Calculated properties

We ran DFT (r2SCAN) on the Zr-Rh-Al compound ZrRhAl (#189) and found that its ⟨q_Bader⟩(Zr) is 1.58 e, its ⟨q_Bader⟩(Rh) is -2.81 e and its ⟨q_Bader⟩(Al) is 1.23 e.
We ran DFT (r2SCAN) on the lanthanum zinc silicide LaZn2Si2 (#139) and found that its plasma energy ħω_p is 5.30 eV, its Fermi velocity vF (rms) is 7.70 ×10⁵ m/s, its ρ0 × λ is 14.1 ×10⁻¹⁶ Ω m², its ωp,min is 4.07 eV, its ωp,max is 7.14 eV and its electrical resistivity times electron mean free path (ρ·λ) for transport along the best axis is 7.59 ×10⁻¹⁶ Ω m².
When the lanthanum scandium selenide LaScSe2 (#166) is calculated with DFT (r2SCAN), the mean La Bader volume is 23.8 Å³, the mean Sc Bader volume is 11.7 Å³ and the mean Se Bader volume is 30.5 Å³.
We ran r2SCAN+rVV10 on Ga2ZnTe2Se2 (#1) and found that its effective mass of electrons at an angle of 9° to [1−11] is 0.17 m0, its effective mass of electrons at an angle of 16° to [1−1−1] is 0.19 m0 and its effective mass of electrons at an angle of 6° to [111] is 0.29 m0.
When CsGdN4H8 (#9) is calculated with DFT (r2SCAN), the average spin moment per Gd atom including induced moments is 7 Bohr magnetons.
We ran DFT (r2SCAN) on Mn2Ca2Ge2N (#12) and found that its 44 component of the elastic stiffness tensor in Voigt notation is 66.7 GPa, its 55 component of the elastic stiffness tensor in Voigt notation is 64.8 GPa, its 66 component of the elastic stiffness tensor in Voigt notation is 53.4 GPa, its 15 component of the elastic stiffness tensor in Voigt notation is 9.1 GPa, its 25 component of the elastic stiffness tensor in Voigt notation is 4.9 GPa and its 35 component of the elastic stiffness tensor in Voigt notation is 3.4 GPa.
When the Ni-Zn compound Ni5Zn (#59) is calculated with DFT (r2SCAN), the net magnetic moment μ is 0.43 μB per atom.
When the titanium osmium phosphide TiOsP (#189) is calculated with DFT (r2SCAN), the density is 10.8 g/cm3.